DFT results

According to r2SCAN, the (10-11) surface of CoNi2 [P63/mmc, No. 194] has an E_vac − E_F of 4.76 eV.
At the r2SCAN level, the (100) surface of YZn [Cmcm, No. 63] shows an E_vac − E_F of 3.15 eV.
At the r2SCAN level, the (100) surface of Ba2HfTaO6 [Fm-3m, No. 225] shows an E_vac − E_F of 1.96 eV.
At the PBEsol level, the (10-12) surface of W2Co3Ge [P63/mmc, No. 194] (no spin) shows an E_vac − E_F of 4.48 eV.
At the r2SCAN level, the (110) surface of La2SnO [C2/c] shows an E_vac − E_F of 3.10 eV.
At the PBEsol level, the (310) surface of Mo3Sb [Pm-3n, No. 223] shows an E_vac − E_F of 4.33 eV.
According to r2SCAN, the (131) surface of LuTa2C3 [C2/m, No. 12] has an E_vac − E_F of 3.43 eV.
At the PBEsol level, the (110) surface of A15 Mo3Ir shows an E_vac − E_F of 4.39 eV.
According to PBEsol, the (001) surface of LiPt4CuZnAl [P4/mmm] has an E_vac − E_F of 3.65 eV.
At the LDA level, the (213) surface of V2Re [I4/mmm, No. 139] shows an E_vac − E_F of 4.37 eV.
According to r2SCAN, the (221) surface of HfTi2Al [Cmcm, No. 63] has an E_vac − E_F of 4.01 eV.
According to r2SCAN, the (211) surface of B2 IrAl has an E_vac − E_F of 4.86 eV.